Computed values

compound  case  theory  remark  result
bare TiN(100)  reaction SiPh(OMe)3 → C9H13O3Si* + H* (by C-H scission, with the H going to the surface's N; SiPh(OMe)3 = trimethoxy(phenyl)silane), 1.16 nm² cell  optB88-vdW//r²SCAN+rVV10  r2SCAN+rVV10 missed its lab check on barriers  ΔE$_{TS}$ (vs. separated reactants) -0.83 eV
amorphous SiO2 with 4.1 OH per nm²  reaction [CH3O3S]* + HfCl4 → Cl* + [CH3O3S]HfCl3 at a full inhibitor layer of methanesulfonic acid (bound by MeSO3H + OH* → CH3SO3* + H2O; 3.4 per nm²), 1.45 nm² cell  rev-vdW-DF2//r²SCAN+rVV10  not checked against measurements; one patch of a glass that a learned potential made; the slab has a lower form  ΔE$_{TS}$ (vs. separated reactants) 0.28 eV; transition-state energy relative to the adsorbed state 1.27 eV; energy change of reaction from isolated reactants to adsorbed products -0.58 eV; ΔE$_{rxn}$ (separated reactants → separated products) 0.42 eV
amorphous HfO2 with 6.7 OH per nm²  reaction Hf(NMe2)4 → HfC8H24N4(H)* (in which the surface's O-H bond parts, with what it took from the surface in brackets; Hf(NMe2)4 = tetrakis(dimethylamido)hafnium) at a full inhibitor layer of butanethiol (bound by BuSH + OH* → C4H9S* + H2O; 3.3 per nm²), less one molecule per cell,, 1.19 nm² cell  r²SCAN+rVV10  not checked against measurements; from a constrained structure, not a true saddle; one patch of a glass that a learned potential made  ΔE$_{TS}$ (vs. separated reactants) -1.02 eV; shift of the transition-state energy by the inhibitor, inhibited less uninhibited surface, each at its best site 1.43 eV
bare Mo(110)  reaction C2H5O* + H2O → EtOH + OH* at a full inhibitor layer of ethanol (bound by EtOH → C2H5O* + ½ H2; 5.9 per nm²), 1.54 nm² cell  rev-vdW-DF2//r²SCAN+rVV10  r2SCAN+rVV10 missed its lab check on layers' densities and losses; a barrierless path may exist; the reference surface relaxed to a lower form  ΔE$_{TS}$ (vs. separated reactants) -0.46 eV